Computed values

formula & space group & case & functional & remark & result \\
\hline
B₄As₃P & P4̄3m & - & DFT (PBEsol) & - & bulk modulus 148 GPa \\
MnRu₄Si₃ & I4/mmm & - & DFT (r2SCAN) & - & theoretical band gap 0.0 eV \\
Rb₂SiH₆ & Fm3̄m & biaxial ε∥ = -3%, (111) plane & DFT (r2SCAN) & - & mean electron mass 0.44 electron masses \\
LaSrZn₂Sn₂ & P3̄m1 & - & PET-OMat-S (machine-learned potential) & without LO-TO splitting & top optical phonon 187 cm⁻¹ \\
Ir₇Pt & Fmm2 & [001] axis strained uniaxially by +1.5% & DFT (PBEsol) & - & volume 14 Å³ per atom \\
Fe3Ir & P4/mmm & +3.6% biaxial strain in the (001) plane & PBEsol+SOC & - & theoretical band gap 0.0 eV \\
ordered Al₀.₂₅Ga₀.₇₅Sb₀.₅As₀.₅ & R3m & - & MACE-MPA-0 (machine-learned potential) & - & shear modulus (Hill average) 27.10 GPa; Young's modulus (Hill average) 69.45 GPa; elastic constant C11 95.92 GPa; elastic constant C12 34.84 GPa; elastic constant C13 27.28 GPa; elastic constant C33 105.8 GPa \\
ScGa₂BN₄ & R3m & in the ScAl₂BN₄ lattice & CAM-B3LYP & - & theoretical band gap 7.3 eV \\
Ba₃ZnSe₄ & R3̄c & - & DFT (r2SCAN) & - & hole mass (harmonic mean over directions) 0.585 m_e \\
Zr₈Ru₃Pd & P4/mmm & - & BLYP & doubtful: it includes the strain energy of another functional's geometry & energy of formation -0.4 eV per atom \\
Ac4SiGeI4 & P2/m & -1.2% biaxial strain in the (001) plane & PET-OMat-S+D3(BJ) (machine-learned potential) & - & mean in-plane stress, positive in tension -0.653 GPa \\
HfSSe & P63mc & - & r²SCAN+rVV10 & - & volume 24 Å³ per atom \\